First-principles data

WTi$_{3}$C$_{4}$ [#139]; HSE06; formation enthalpy -0.8 eV/atom
CdZnHg$_{2}$STe$_{3}$ [#38]; r2SCAN; formation enthalpy -0.4 eV/atom
Mg$_{3}$AlB$_{8}$ [#191]; r2SCAN+rVV10 (remark: doubtful: it includes the strain energy of another functional's geometry); formation enthalpy -0.2 eV/atom
Au$_{2}$Zn$_{4}$GeSi [#187]; PBEsol; formation enthalpy 0.1 eV/atom
InGa$_{5}$P$_{6}$ [#156]; r2SCAN (remark: doubtful: two programs disagree under PBEsol); formation enthalpy -0.5 eV/atom
LaNiCuSi [#186]; revTPSS (remark: doubtful: it includes the strain energy of another functional's geometry); formation enthalpy -0.5 eV/atom
In$_{2}$GaSb$_{2}$As [#156]; r2SCAN; formation enthalpy -0.3 eV/atom
TaW5 [Cmmm]; HSE06; formation enthalpy -0.1 eV/atom